Simulation summary

interstitial hydrogen near the interface between amorphous Al₂O₃ and the underlying amorphous SiO₂, on the a-SiO₂ side, 3.6 Å from interface 1, bonds: 1 O at charge +1, 1 Si at charge -1 by HSE06 hybrid DFT (remark: one site in one model; its depth differs with its charge; this method missed its lab check) -> effective correlation energy U (charge 0) -3.11 eV
oxygen interstitial (O_i) in amorphous In-Ga oxide with In:Ga = 1:2, at the position where it settles into a peroxide moiety at charge 0, one O bridging Ga atoms at 1.91 and 1.94 Å, the other bridging Ga atoms at 1.99 and 2.03 Å by r2SCAN meta-GGA (remark: a learned potential made the glass; not checked against measurements, and a related check on crystals missed; a single hole may be bound too weakly; one site in one model; includes a lasting rearrangement of the glass) -> effective correlation energy U -0.35 eV
interstitial H near the interface of amorphous La2O3 on amorphous HfO2, 2.6 Å into the amorphous HfO2 from interface 1, bonded to 1 O at charge +1, bonded to 1 Hf + 2 La at charge -1 by TASK (remark: one site in one model; the H stays a proton, with its electrons on the stack's own atoms; not converged with the cell's size; a charge may be bound only by the small cell; its depth differs with its charge; the same calculation in HSE06 missed its lab check) -> effective correlation energy U (charge 0) -2.90 eV
N_O in amorphous In-Ga-Zn-O (In:Ga:Zn = 1:1:4), oxygen site, original nearest neighbors: Ga 1.83 Å, Zn 1.98 Å, In 2.05 Å by DD-PBE0 (remark: a learned potential made the glass; not checked against measurements, and a related check on crystals missed; a single hole may be bound too weakly; one site in one model; includes a lasting rearrangement of the glass) -> effective correlation energy U -0.24 eV
Si on C's site near the interface of nitrided SiO2 on the polar faces of 4H-SiC, 6.4 Å into the 4H-SiC from interface 1, the Si face, (0001), of 4H-SiC against nitrided SiO2, at a site bonded to 4 Si by r2SCAN meta-GGA (remark: one site in one model; the same calculation in HSE06 missed its lab check) -> effective correlation energy U (charge +2) 0.26 eV, effective correlation energy U (charge +1) 0.43 eV
interstitial hydrogen near the interface between amorphous HfO₂ and the underlying amorphous In₂O₃, on the a-HfO₂ side, 3.4 Å from interface 1, bonds: 1 O at charge +1, 2 Hf at charge -1 by HSE06 hybrid DFT (remark: one site in one model; not converged with the cell's size; its depth differs with its charge; this method missed its lab check) -> effective correlation energy U (charge 0) -5.23 eV
substitutional tungsten (W_Ga) near the interface in an amorphous HfO₂-on-InGa₃Zn₂O₈ stack, both layers amorphous, z = 0.9 Å into a-InGa₃Zn₂O₈ (z = 0 at interface 2), bonding neighbors: 4 O by TASK (remark: one site in one model; includes a wider rearrangement of the stack; not converged with the cell's size) -> effective correlation energy U (charge +2) 0.95 eV
interstitial oxygen near the interface between amorphous HfO₂ and the underlying amorphous In₃GaZn₂O₈, 1.0 Å from interface 1 inside amorphous HfO₂, coordinated by 2 Hf + 1 O + 1 Zn in the +2 charge state and by 1 Hf + 1 In + 1 Zn in the -2 state by HISS (remark: one site in one model; includes a wider rearrangement of the stack; the defect moves or rebonds away from this site; not converged with the cell's size; the same calculation in HSE06 missed its lab check) -> effective correlation energy U (charge +1) 0.98 eV
oxygen vacancy near the GeO₂/Ge(111) interface, z = 2.3 Å into a-GeO₂ (z = 0 at interface 1), bonding neighbors: 2 Ge by r2SCAN meta-GGA (remark: one site in one model; the same calculation in HSE06 missed its lab check) -> effective correlation energy U (charge +1) -0.46 eV
O vacancy near an interface of the HfO₂/SiO₂/Si(001) stack, depth 0.9 Å into a-HfO₂ from the second SiO₂–HfO₂ interface (interface 3), mixed 2 Hf + 1 Si coordination by HISS (remark: one site in one model; includes a wider rearrangement of the stack; its rebonding leaves an atom further out short of a bond; not converged with the cell's size; a lower structure may be missing; the same calculation in HSE06 missed its lab check) -> effective correlation energy U (charge +1) -2.01 eV
Ga substituting for Al near the interface of Al₂O₃ on GaN(0001), N-face (000-1) GaN/a-Al₂O₃ interface 2, site 4.9 Å into the Al₂O₃, bonded to 5 O by HISS (remark: one site in one model; includes a wider rearrangement of the stack; not converged with the cell's size; the same calculation in HSE06 missed its lab check) -> effective correlation energy U (charge -1) -1.95 eV
substitutional nitrogen (N_O) near the interface in an amorphous Al₂O₃-on-InGaZn₄O₇ stack, both layers amorphous, site in the amorphous Al₂O₃ film, 0.0 Å off interface 1, bonds to 2 aluminum and 2 zinc by HSE06 hybrid DFT (remark: one site in one model; includes a wider rearrangement of the stack; not converged with the cell's size; this method missed its lab check) -> effective correlation energy U (charge +1) 0.22 eV
substitutional nitrogen (N_O) near the interface in an amorphous Al₂O₃-on-InGa₃Zn₂O₈ stack, both layers amorphous, site in the amorphous Al₂O₃ film, 1.8 Å off interface 1, bonds to 2 aluminum and 1 gallium by HISS (remark: one site in one model; the same calculation in HSE06 missed its lab check) -> effective correlation energy U (charge 0) 0.87 eV
interstitial H near the interface of amorphous SiO2 on β-Ga2O3(010), 1.6 Å into the amorphous SiO2 from interface 2, bonded to 1 O at charge +1, bonded to 1 Ga at charge -1 by HISS (remark: one site in one model; includes a wider rearrangement of the stack; the H stays a proton, with its electrons on the stack's own atoms; its depth differs with its charge; the same calculation in HSE06 missed its lab check) -> effective correlation energy U (charge 0) -2.42 eV
near-interfacial Ti_i defect in the SiO₂-on-Si(001) structure (model #2), 1.0 Å into the Si from interface 1, bonded to 3 O + 1 Si at charge +2, bonded to 3 O + 1 Si at charge -1 by r2SCAN meta-GGA (remark: one site in one model) -> effective correlation energy U (charge 0) 0.31 eV
In on the P site near the interface of Al₂O₃ on In-terminated InP(001), 1.1 Å into the InP from interface 2, the lower cation-terminated (001) face of InP against Al2O3, at a site bonded to 4 In by HSE06 hybrid DFT (remark: one site in one model; includes a wider rearrangement of the stack; this method missed its lab check) -> effective correlation energy U (charge +3) -0.03 eV, effective correlation energy U (charge +2) 0.94 eV, effective correlation energy U (charge +1) -0.23 eV, effective correlation energy U (charge 0) 0.52 eV, effective correlation energy U (charge -1) 0.23 eV
single germanium vacancy near the boundary between SiO₂ and (001) Si₀.₇₅Ge₀.₂₅ pseudomorphically strained to silicon, 2.1 Å deep in Si₀.₇₅Ge₀.₂₅ from interface 1, site coordinated by 1 Ge and 3 Si by HSE06 hybrid DFT (remark: one site in one model; the defect moves or rebonds away from this site; includes a wider rearrangement of the stack; its rebonding leaves an atom further out short of a bond; this method missed its lab check) -> effective correlation energy U (charge 0) 0.65 eV, effective correlation energy U (charge -1) 0.67 eV
C_i near the Al₂O₃/4H-SiC(0001) interface, 3.1 Å into a-Al₂O₃ from interface 1 (Si-face 4H-SiC(0001)/Al₂O₃), coordinated by 1 Al and 2 O in charge state +2, by 4 Al in charge state -4 by HSE06 hybrid DFT (remark: one site in one model; includes a wider rearrangement of the stack; the defect moves or rebonds away from this site; its depth differs with its charge; this method missed its lab check) -> effective correlation energy U (charge -2) -0.71 eV
interstitial-type O defect near the interface of an orthorhombic Hf₀.₅Zr₀.₅O₂(100) layer on non-crystalline SiO₂, 0.1 Å into the orthorhombic Hf0.5Zr0.5O2 from interface 1, bonded to 2 Hf + 1 Zr at charge +1, bonded to 1 Hf + 1 Si + 1 Zr at charge -2 by TASK (remark: one site in one model; the defect moves or rebonds away from this site; the same calculation in HSE06 missed its lab check) -> effective correlation energy U (charge 0) 0.37 eV, effective correlation energy U (charge -1) -1.13 eV
As vacancy near where Al₂O₃ meets the cation-terminated (001) face of In₀.₅Ga₀.₅As, interface 1, upper (001) surface of In₀.₅Ga₀.₅As, cation-terminated, adjoining Al₂O₃: site 4.9 Å within In₀.₅Ga₀.₅As, bonded to 2 Ga + 2 In by r2SCAN meta-GGA (remark: one site in one model; includes a wider rearrangement of the stack; not converged with the cell's size; the same calculation in HSE06 missed its lab check) -> effective correlation energy U (charge +2) -0.48 eV, effective correlation energy U (charge +1) 1.27 eV, effective correlation energy U (charge 0) -0.09 eV, effective correlation energy U (charge -1) 0.42 eV
O_i in amorphous InGaZnO₄ with a low mass density of 4.75 g/cm³, at a site where it rests at charge 0 as a peroxide ion, with O bonded to Ga at 1.90 Å, In at 2.28 Å, and O bonded to Zn at 2.15 Å, In at 2.25 Å, In at 2.26 Å by r2SCAN meta-GGA (remark: a learned potential made the glass; not checked against measurements, and a related check on crystals missed; a single hole may be bound too weakly; one site in one model; includes a lasting rearrangement of the glass; a lower form of another sort isn't counted) -> effective correlation energy U -0.43 eV
W on Si's site near the interface of SiO2 on Si3N4, 1.2 Å into the amorphous SiO2 from interface 2, at a site bonded to 1 N + 3 O by r2SCAN meta-GGA (remark: one site in one model; the same calculation in HSE06 missed its lab check) -> effective correlation energy U (charge +1) 2.30 eV
O vacancy close to the GaN(0001)/HfO₂ interface, Ga-face (0001) GaN/a-HfO₂ interface 1, site 3.3 Å into the HfO₂, bonded to 4 Hf by r2SCAN meta-GGA (remark: one site in one model; not converged with the cell's size; the same calculation in HSE06 missed its lab check) -> effective correlation energy U (charge 0) 0.96 eV, effective correlation energy U (charge -1) -0.40 eV
an O vacancy near the interface of ZrO2/SiO2 on Si(001), 2.7 Å into the amorphous SiO2 from interface 3, the second interface of SiO2 with ZrO2, at a site bonded to 1 Si + 1 Zr by HSE06 hybrid DFT (remark: one site in one model; includes a wider rearrangement of the stack; this method missed its lab check) -> effective correlation energy U (charge +1) 0.05 eV
an Al vacancy near the interface of pseudomorphic Al0.5Ga0.5N on GaN(0001), 6.0 Å into the Al0.5Ga0.5N from interface 2, the N face, (000-1), of GaN against Al0.5Ga0.5N, at a site bonded to 4 N by HSE06 hybrid DFT (remark: one site in one model; the defect moves or rebonds away from this site; a broken-symmetry spin state; this method missed its lab check) -> effective correlation energy U (charge +1) -0.13 eV
V_Ga near the interface of SiO₂ with the (1-100) face of GaN, d = 6.3 Å from interface 1 into GaN, NN: 4 N by HISS (remark: one site in one model; the defect moves or rebonds away from this site; a broken-symmetry spin state; the same calculation in HSE06 missed its lab check) -> effective correlation energy U (charge +2) -0.82 eV, effective correlation energy U (charge +1) 0.90 eV
a Ga vacancy near the interface of Al2SiO5 on GaN(0001), 1.5 Å into the GaN from interface 2, the N face, (000-1), of GaN against Al2SiO5, at a site bonded to 4 N by r2SCAN meta-GGA (remark: one site in one model; the same calculation in HSE06 missed its lab check) -> effective correlation energy U (charge -1) 0.59 eV
interstitial-type H defect near the interface of an orthorhombic Hf₀.₅Zr₀.₅O₂(100) layer on non-crystalline Al₂O₃, on the a-Al₂O₃ side, 5.4 Å from interface 2, bonds: 1 O at charge +1, 2 Al at charge -1 by r2SCAN meta-GGA (remark: one site in one model; its depth differs with its charge; the same calculation in HSE06 missed its lab check) -> effective correlation energy U (charge 0) -3.04 eV
a-ZrO₂/a-SiO₂ interface with a nearby oxygen vacancy, z = 3.0 Å into a-ZrO₂ (z = 0 at interface 2), bonding neighbors: 4 Zr by r2SCAN meta-GGA (remark: one site in one model; a lower structure may be missing; the same calculation in HSE06 missed its lab check) -> effective correlation energy U (charge +1) -0.70 eV
oxygen interstitial (O_i) in amorphous In-Zn oxide with In:Zn = 2:1, at a site where it rests at charge 0 as a peroxide ion, with O bonded to In at 2.16 Å, In at 2.36 Å, In at 2.43 Å, In at 2.57 Å, and O bonded to In at 2.20 Å, In at 2.31 Å by DD-PBE0 (remark: a learned potential made the glass; not checked against measurements, and a related check on crystals missed; a single hole may be bound too weakly; one site in one model; includes a lasting rearrangement of the glass; a lower form of another sort isn't counted) -> effective correlation energy U -0.92 eV
interface-adjacent O vacancy for o-HfO₂(100) on a-Al₂O₃, z = 3.9 Å into a-Al₂O₃ (z = 0 at interface 2), bonding neighbors: 3 Al by r2SCAN meta-GGA (remark: one site in one model; a nearby site is lower; a lower state of another sort isn't counted; includes a wider rearrangement of the stack; not converged with the cell's size; a lower structure may be missing; the same calculation in HSE06 missed its lab check) -> effective correlation energy U (charge +1) -1.10 eV
near-interface V_P, fully strained (pseudomorphic) In₀.₅Ga₀.₅As on InP(001), d = 5.2 Å from interface 1 into InP, NN: 4 In by TASK (remark: one site in one model; the same calculation in HSE06 missed its lab check) -> effective correlation energy U (charge +2) -0.47 eV, effective correlation energy U (charge +1) 1.25 eV, effective correlation energy U (charge 0) -0.18 eV